{"compound": "La5GaSe8", "space_group": "I-4", "system": "electrons", "method": "r2SCAN with spin–orbit coupling", "maximum S²σ/τ at 300 K [×10¹⁰ W/(m K² s)]": 5.5, "maximum S²σ/τ at 600 K [×10¹⁰ W/(m K² s)]": 17, "maximum S²σ/τ at 900 K [×10¹⁰ W/(m K² s)]": 26}
{"compound": "AlVMoO7", "space_group": "Pnma", "system": "at 600 K", "method": "DFT (r2SCAN)", "phonon thermal conductivity (κph) [W/m-K]": 1.8, "kL (no isotope scattering) [W/m-K]": 1.8, "phonon thermal conductivity κph in grains of size 100 nm [W/m-K]": 1.8, "lattice heat diffusivity [mm²/s]": 0.70, "constant-volume heat capacity [MJ/(m³ K)]": 2.62, "anharmonic linewidth/frequency (heat-capacity-weighted, %)": 6.9}